{"compound": "glassy Si–P–Al–O (26.3 at.% Si, 4.6 at.% P, 2 at.% Al and 67.1 at.% O)", "method": "r2SCAN with HSE06's shift", "remark": "a learned potential made the glass", "calculated optical gap E_opt from Tauc extrapolation [eV]": 7.51, "refractive index at a wavelength of 633 nm": 1.476}
{"compound": "glassy Ta–Al–Hf–O (20.2 at.% Ta, 6.2 at.% Al, 4.7 at.% Hf and 69 at.% O)", "method": "r2SCAN with HSE06's shift", "remark": "a learned potential made the glass", "calculated optical gap E_opt from Tauc extrapolation [eV]": 4.83, "refractive index at a wavelength of 633 nm": 2.001}
{"compound": "glassy In–Zn–W–O (32.4 at.% In, 4.7 at.% Zn, 2.4 at.% W and 60.5 at.% O)", "method": "r2SCAN with HSE06's shift", "remark": "a learned potential made the glass", "calculated optical gap E_opt from Tauc extrapolation [eV]": 2.46, "refractive index at a wavelength of 633 nm": 2.134}
{"compound": "glassy Al–P–Si–O (29.2 at.% Al, 4.5 at.% P, 3.7 at.% Si and 62.5 at.% O)", "method": "r2SCAN with HSE06's shift", "remark": "a learned potential made the glass", "calculated optical gap E_opt from Tauc extrapolation [eV]": 6.07, "refractive index at a wavelength of 633 nm": 1.606}
{"compound": "glassy In–Ge–Sn–O (23.9 at.% In, 11.2 at.% Ge, 2.2 at.% Sn and 62.7 at.% O)", "method": "r2SCAN with HSE06's shift", "remark": "a learned potential made the glass", "calculated optical gap E_opt from Tauc extrapolation [eV]": 2.39, "refractive index at a wavelength of 633 nm": 2.024}
{"compound": "glassy Hf–Zr–Si–O (26 at.% Hf, 4 at.% Zr, 3.3 at.% Si and 66.7 at.% O)", "method": "r2SCAN with HSE06's shift", "remark": "a learned potential made the glass", "calculated optical gap E_opt from Tauc extrapolation [eV]": 5.54, "refractive index at a wavelength of 633 nm": 2.040}
{"compound": "glassy Hf–Y–Ti–O (21.5 at.% Hf, 8 at.% Y, 5.2 at.% Ti and 65.3 at.% O)", "method": "r2SCAN with HSE06's shift", "remark": "a learned potential made the glass", "calculated optical gap E_opt from Tauc extrapolation [eV]": 4.42, "refractive index at a wavelength of 633 nm": 2.106}
{"compound": "glassy Hf–Al–Si–O–N (20.7 at.% Hf, 8.7 at.% Al, 8.3 at.% Si, 44.9 at.% O and 17.4 at.% N)", "method": "r2SCAN with HSE06's shift", "remark": "a learned potential made the glass", "calculated optical gap E_opt from Tauc extrapolation [eV]": 4.40, "refractive index at a wavelength of 633 nm": 2.051}
{"compound": "glassy B–Si–O–N (27.1 at.% B, 13.3 at.% Si, 44.1 at.% O and 15.5 at.% N)", "method": "r2SCAN with HSE06's shift", "remark": "a learned potential made the glass", "calculated optical gap E_opt from Tauc extrapolation [eV]": 5.18, "refractive index at a wavelength of 633 nm": 1.567}
{"compound": "glassy Si–Zr–O–N (38 at.% Si, 2.9 at.% Zr, 14.2 at.% O and 45 at.% N)", "method": "r2SCAN with HSE06's shift", "remark": "a learned potential made the glass", "calculated optical gap E_opt from Tauc extrapolation [eV]": 3.65, "refractive index at a wavelength of 633 nm": 1.981}
{"compound": "amorphous Si57Ca17Al14B12 oxide", "method": "r2SCAN with HSE06's shift", "remark": "a learned potential made the glass", "calculated optical gap E_opt from Tauc extrapolation [eV]": 6.89, "refractive index at a wavelength of 633 nm": 1.551}
{"compound": "glassy Ta–Si–O (26.6 at.% Ta, 2.3 at.% Si and 71.1 at.% O)", "method": "r2SCAN with HSE06's shift", "remark": "a learned potential made the glass", "calculated optical gap E_opt from Tauc extrapolation [eV]": 4.75, "refractive index at a wavelength of 633 nm": 2.048}
{"compound": "glassy Y–Ti–O (19 at.% Y, 17.5 at.% Ti and 63.5 at.% O)", "method": "r2SCAN with HSE06's shift", "remark": "a learned potential made the glass", "calculated optical gap E_opt from Tauc extrapolation [eV]": 4.58, "refractive index at a wavelength of 633 nm": 2.139}
{"compound": "amorphous Zr51Si49 oxide", "method": "r2SCAN with HSE06's shift", "remark": "a learned potential made the glass", "calculated optical gap E_opt from Tauc extrapolation [eV]": 5.41, "refractive index at a wavelength of 633 nm": 1.842}
{"compound": "glassy Hf–Sr–Ta–Nb–O (10.3 at.% Hf, 10.3 at.% Sr, 8.3 at.% Ta, 5.5 at.% Nb and 65.5 at.% O)", "method": "r2SCAN with HSE06's shift", "remark": "a learned potential made the glass", "calculated optical gap E_opt from Tauc extrapolation [eV]": 4.74, "refractive index at a wavelength of 633 nm": 1.965}
{"compound": "amorphous Hf57Nb23Ti20 oxide", "method": "r2SCAN with HSE06's shift", "remark": "a learned potential made the glass", "calculated optical gap E_opt from Tauc extrapolation [eV]": 4.18, "refractive index at a wavelength of 633 nm": 2.178}
{"compound": "glassy Si–Al–O–N (39.7 at.% Si, 2.1 at.% Al, 9.9 at.% O and 48.4 at.% N)", "method": "r2SCAN with HSE06's shift", "remark": "a learned potential made the glass", "calculated optical gap E_opt from Tauc extrapolation [eV]": 4.84, "refractive index at a wavelength of 633 nm": 1.966}
{"compound": "glassy Si–Al–O–N (21.3 at.% Si, 18.9 at.% Al, 37.7 at.% O and 22.1 at.% N)", "method": "r2SCAN with HSE06's shift", "remark": "a learned potential made the glass", "calculated optical gap E_opt from Tauc extrapolation [eV]": 5.33, "refractive index at a wavelength of 633 nm": 1.775}
{"compound": "glassy Sn–Ga–In–O (25.5 at.% Sn, 7 at.% Ga, 2.4 at.% In and 65.1 at.% O)", "method": "r2SCAN with HSE06's shift", "remark": "a learned potential made the glass", "calculated optical gap E_opt from Tauc extrapolation [eV]": 2.23, "refractive index at a wavelength of 633 nm": 2.076}
{"compound": "glassy Hf–Lu–O (31.1 at.% Hf, 2.7 at.% Lu and 66.2 at.% O)", "method": "r2SCAN with HSE06's shift", "remark": "a learned potential made the glass", "calculated optical gap E_opt from Tauc extrapolation [eV]": 5.51, "refractive index at a wavelength of 633 nm": 2.080}
{"compound": "amorphous Zr61La24Hf15 oxynitride with 48% N", "method": "r2SCAN with HSE06's shift", "remark": "a learned potential made the glass", "calculated optical gap E_opt from Tauc extrapolation [eV]": 3.06, "refractive index at a wavelength of 633 nm": 2.499}
{"compound": "glassy Al–Zr–Hf–Si–O (12.8 at.% Al, 10.3 at.% Zr, 6.4 at.% Hf, 6 at.% Si and 64.5 at.% O)", "method": "r2SCAN with HSE06's shift", "remark": "a learned potential made the glass", "calculated optical gap E_opt from Tauc extrapolation [eV]": 5.50, "refractive index at a wavelength of 633 nm": 1.890}
{"compound": "glassy Ge–Ba–O (29.6 at.% Ge, 5.6 at.% Ba and 64.8 at.% O)", "method": "r2SCAN with HSE06's shift", "remark": "a learned potential made the glass", "calculated optical gap E_opt from Tauc extrapolation [eV]": 4.56, "refractive index at a wavelength of 633 nm": 1.733}
{"compound": "glassy Ta–Lu–Hf–O (15.2 at.% Ta, 8.7 at.% Lu, 8.4 at.% Hf and 67.7 at.% O)", "method": "r2SCAN with HSE06's shift", "remark": "a learned potential made the glass", "calculated optical gap E_opt from Tauc extrapolation [eV]": 4.89, "refractive index at a wavelength of 633 nm": 2.071}